Formula  Symmetry  System  Method  Remark  Result
α-quartz SiO2(10-10) with 7.6 vicinal silanols per nm²  -  band of the torsion of OH bonded to Si (mixed with the motion of the slab's own bonds; skeletal bend at Si bonded to four O; 5 modes per cell), 1.3 nm² cell  r²SCAN+rVV10  such values missed their lab check in r2SCAN+rVV10; less sure, as it couples to atoms that were held  intensity-weighted average harmonic wavenumber 790 cm^-1
clean 2×1-reconstructed Si(001) surface  -  band of the rock of AsH2 bonded to Si (one mode per cell) at the reacting site after the step AsH3(g) → AsH2* + H* (at the two atoms of one dimer (bare Si and bare Si)), simulation cell of 2.4 nm²  rev-vdW-DF2  the product may have lower forms  wave number (harmonic) 611 cm^-1
beta-Si3N4  P6_3/m, #176  Ti-H pair (Ti_Si–H_i), charge -2, Cs symmetry, local vibrational mode: the 3rd highest of 7  r2SCAN  -  wave number within the harmonic approximation 1448 cm^-1; harmonic vibrational frequency (84-site supercell, single k-point) 1449 cm^-1; harmonic wavenumber after ¹⁴N → ¹⁵N isotope substitution at an N site 2.12 Å from the defect H atom 1447 cm^-1
hydroxylated monoclinic HfO2(001), with 7.6 bridging OH per nm²  -  band of the antisymmetric C-H stretch of CH3 bonded to Si (6 modes per cell) at the reacting site after the step O-H* + SiMe3(NMe2) → O-SiMe3* + HNMe2, 1.1 nm² cell  rev-vdW-DF2  such values missed their lab check in r2SCAN+rVV10; the product may have lower forms  intensity-weighted average harmonic wavenumber 3008 cm^-1